1. K2PtCl6-type K₂RuBr₆, point defect Se_Br, 1 in 24: r2SCAN largest local spin magnetic moment μ_spin 1.469 μ_B